DFT-PBEsol predicts that Na3LiF4 in Pm-3m (remark: doubtful: it includes the strain energy of another functional's geometry) has an energy of mixing from LiF and NaF in the Fm-3m structure of 53.69 meV/atom.